According to PBEsol, rhombohedral PtNiO$_2$ [R$\bar{3}$m] (remark: not the ground state; doubtful) has a mean Fermi velocity of 3.581 10⁵ m/s.

According to PW91, monoclinic AuIn$_3$ [C2/m] (remark: doubtful) has a mean Fermi velocity of 9.538 10⁵ m/s.

At the LDA level, SnAsGe2 [Pmm2] (at 2 GPa) shows a mean Fermi velocity of 9.912 10⁵ m/s.

According to PBE, hexagonal BaPtGe [P$\bar{6}$m2] (remark: doubtful) has a mean Fermi velocity of 3.503 10⁵ m/s.

At the PBE level, trigonal PtP$_2$ (platinum diphosphide) [P$\bar{3}$m1] (remark: doubtful) shows a mean Fermi velocity of 9.167 10⁵ m/s.

According to PBEsol, cubic LiPb [Fd$\bar{3}$m] (remark: doubtful) has a mean Fermi velocity of 6.234 10⁵ m/s.

At the PBEsol level, L12 PdCu$_3$ [Pm$\bar{3}$m] (+1% biaxial strain parallel to (001)) (remark: doubtful) shows a mean Fermi velocity of 6.961 10⁵ m/s.

At the optB88-vdW level, hexagonal ZrN (zirconium(III) nitride) [P6$_3$/mmc] (+3% biaxial strain parallel to (0001)) (remark: doubtful) shows a mean Fermi velocity of 4.446 10⁵ m/s.

According to PBEsol, hcp elemental cadmium [P6$_3$/mmc] (remark: doubtful) has a mean Fermi velocity of 14.20 10⁵ m/s and a Poisson's ratio (Hill average) of 0.335. When Cd (P63/mmc) is measured, the Poisson's ratio is 0.29 (hexagonal, polycrystal, derived from measured elastic moduli).

According to PBEsol, rhombohedral CrTiCN [R3m] has a mean Fermi velocity of 2.650 10⁵ m/s, a spin polarisation near the Fermi level of 45.25 % and a largest spin moment on one atom of 1.625 μB.

At the PBE level, IrCu2 [P-3m1] (-4.5% biaxial strain in the (0001) plane, other dimensions held) (remark: doubtful) shows a mean Fermi velocity of 5.321 10⁵ m/s.

According to r2SCAN+rVV10, cubic AuIn [Pm$\bar{3}$m] (remark: doubtful) has a mean Fermi velocity of 10.71 10⁵ m/s.

At the PBE level, L12 Pd$_3$Fe [Pm$\bar{3}$m] shows a mean Fermi velocity of 3.069 10⁵ m/s, a spin polarisation near the Fermi level of -47.64 % and a largest spin moment on one atom of 3.272 μB. Measurements on it find an ordered moment of 2.73 μB (AuCu3 type, for Fe, literature value, atomic order possibly incomplete).

At the LAK level, AuCu3-type LuGa$_3$ (remark: doubtful) shows a mean Fermi velocity of 8.393 10⁵ m/s.

At the PBE level, NiAg [R-3m] shows a mean Fermi velocity of 3.044 10⁵ m/s and a largest spin moment on one atom of 0.244 μB.

At the RPBE level, orthorhombic Ta$_2$ZnSn [Pmmm] (remark: doubtful) shows a mean Fermi velocity of 4.620 10⁵ m/s.

At the RPBE level, NiCuAl2 [P-6m2] (remark: doubtful) shows a mean Fermi velocity of 5.596 10⁵ m/s.

According to PBE, trigonal Ge$_2$SiC [P3m1] has a mean Fermi velocity of 3.885 10⁵ m/s.

According to LDA, trigonal InSbNAs [P3m1] (at the lattice parameters of InGaNAs) (remark: doubtful) has a mean Fermi velocity of 6.253 10⁵ m/s.

According to PBEsol, L10 NiCu has a mean Fermi velocity of 2.929 10⁵ m/s.

According to r2SCAN, cubic Mg$_3$Hg [Pm$\bar{3}$m] (at the lattice parameters of Mg$_3$In) (remark: doubtful) has a mean Fermi velocity of 10.45 10⁵ m/s.

According to LDA, Ge [P63/mmc] (remark: doubtful) has a mean Fermi velocity of 12.85 10⁵ m/s.

At the r2SCAN level, tetragonal NaBiTe$_2$ [P4/mmm] (remark: doubtful) shows a mean Fermi velocity of 3.329 10⁵ m/s.

According to r2SCAN, hexagonal Ti$_2$SiGe [P$\bar{6}$m2] (-1.6% biaxial strain parallel to (0001)) has a mean Fermi velocity of 3.829 10⁵ m/s, an energy relative to the unstrained cell of 4.093 meV/atom and a mean in-plane stress, positive in tension of -2.301 GPa.

At the WC+SOC level, rock salt lanthanum monoantimonide [Fm$\bar{3}$m] (-1% biaxial strain parallel to (001)) shows a mean Fermi velocity of 4.686 10⁵ m/s.

According to LDA, rhombohedral LaZrBr$_2$ [R3m] (-1% biaxial strain parallel to (0001)) has a mean Fermi velocity of 1.106 10⁵ m/s, an energy relative to the unstrained cell of 1.169 meV/atom and a mean in-plane stress, positive in tension of -0.804 GPa.

At the PW91 level, α-elemental magnesium (at a pressure of 6 GPa) shows a mean Fermi velocity of 9.837 10⁵ m/s.

According to r2SCAN+rVV10, trigonal TiNbCSn [P3m1] (at a pressure of 0.5 GPa) has a mean Fermi velocity of 2.781 10⁵ m/s.

At the PBE level, alpha-manganous sulfide (remark: not the ground state) shows a mean Fermi velocity of 5.272 10⁵ m/s, a shear modulus (Hill average) of 39.95 GPa, a Young's modulus (Hill average) of 97.32 GPa, an elastic constant C11 of 111.4 GPa, an elastic constant C12 of 30.56 GPa and an elastic constant C44 of 39.63 GPa. In the lab, it shows a C11 of 143 GPa (NaCl structure), a C12 of 74 GPa (NaCl structure) and a C44 of 52 GPa (NaCl structure).

According to LDA, hcp Au [P63/mmc] has a mean Fermi velocity of 12.47 10⁵ m/s.

According to PBEsol, MnFeCo2 [P2/m] has a mean Fermi velocity of 2.316 10⁵ m/s, a spin polarisation near the Fermi level of 3.56 % and a largest spin moment on one atom of 2.379 μB.

According to r2SCAN+D3(BJ), rhombohedral Hg$_2$AsCl [R3m] (remark: doubtful) has a mean Fermi velocity of 3.300 10⁵ m/s.